Simulation summary

compound, space group, functional, result
MoBr2Cl4, C2/m, HSEsol, theoretical band gap 1.41 eV
CaIBr, Imma, r2SCAN+rVV10, magnetic moment 0.00 μB/atom
Zr6FeZn2, P-62m, PBEsol, volume 19.0 Å³/atom
YAcNb2O8, C2, r2SCAN, magnetic moment 0.00 μB/atom
Ba11VO13, P4/mmm, r2SCAN+U, theoretical least direct gap 1.00 eV
LuNi4SnB, F-43m, r2SCAN, density 8.91 g/cm³; energy above competing phases 358 meV/atom; cohesive energy 4.72 eV/atom; states at Fermi level 0.26 per eV per atom
Na3GdMn2O6, P-1, PBEsol, formation energy -2.03 eV/atom
MgBeO2, I-42d, r2SCAN, density 3.00 g/cm³; energy above competing phases 150 meV/atom; cohesive energy 5.62 eV/atom